At the r2SCAN level, Co<sub>5</sub>Hf<sub>4</sub>Y [P4/mmm] shows an energy of formation of -0.37 eV per atom. According to HSE06, a (010) slab of Ge<sub>5</sub>Si [P2<sub>1</sub>/m] (8.0 Å layer with hydrogen surface passivation) has a calculated smallest direct gap of 1.787 eV and a surface energy relative to the bulk and H2 molecules of 0.252 J/m². At the r2SCAN level, the S<sub>Se</sub> defect (site 2 of 4) in KAsSe<sub>2</sub> [Cc] (1 out of 16) shows a substitution energy of -0.07 eV. According to WC, the V<sub>Hf</sub><sup>0</sup> defect (site 2 of 2) in Hf<sub>4</sub>C<sub>2</sub>SiGe [P-6m2] (32-site supercell, all Δμ = 0 relative to the elemental phases) (remark: doubtful: it includes the strain energy of another functional's geometry) has a defect formation energy of 4.81 eV.